DFT results

Sr2Br3F13 (space group P-1, No. 2) by an optimally tuned hybrid (PBE-based) → optimally tuned αSR 60.2 %, spread of the Wannier function used for tuning 2.53 Å²
Sc3CdN (space group Pm-3m, No. 221) by DFT-r2SCAN → shear modulus μ 88 GPa, Young's modulus (Y) 209 GPa
sulvanite-type Cu3VTe4, temperature: 300, mass of: V, mass: 181.0 by Boltzmann equation in r²SCAN, with V's mass set to 181 → wave-like tunneling fraction of the lattice thermal conductivity at 300 K from the Boltzmann transport equation in r2SCAN with the mass of one element altered 0.81 %, relative weight of four-phonon processes in the scattering of heat-conducting phonons at 300 K after changing the mass of one atomic species (r2SCAN Boltzmann transport) 8.9 %, phonon mean free path at 50% cumulative lattice thermal conductivity at 300 K (BTE, r2SCAN, one element's mass changed) 109.6 nm, lattice thermal conductivity along the a axis at 300 K from the Boltzmann transport equation in r2SCAN with the atomic mass of one element changed 5.82 W/m-K, r2SCAN lattice thermal conductivity κ_lat in the b direction at 300 K from the Boltzmann transport equation with one element's mass altered 5.82 W/m-K, phonon thermal conductivity in the c direction at 300 K from the BTE with r2SCAN force constants and one element assigned a different mass 5.82 W/m-K
ZnCo2S3 (space group I-4m2), temperature: 300 by r²SCAN+rVV10 → four-phonon scattering rate of heat-carrying phonons normalized to their total rate at 300 K (Boltzmann equation, r2SCAN functional) 18.7 %, phonon mean free path at 50% cumulative lattice thermal conductivity at 300 K (BTE, r2SCAN) 374.4 nm
GdRu2Sb (space group Fm-3m, No. 225) by DFT-r2SCAN (remark: the magnetic order is undecided) → highest magnetic moment on any atom 7.00 μ_B, μ0M 0.00 T, energy of the lowest non-ferromagnetic order relative to the ferromagnetic state -2 meV per magnetic atom
LaAg6Cd5 (space group I41/a) by DFT-r2SCAN → bulk modulus 79 GPa
Na3YBr6 (space group P21/c, No. 14) by DFT-r2SCAN → calculated density 3.58 g/cm3, energy above the lowest-energy combination of other phases 11 meV/atom, E_coh 3.47 eV/atom
Na5NiO4 (space group Pbca) by r²SCAN+U → bulk modulus 54 GPa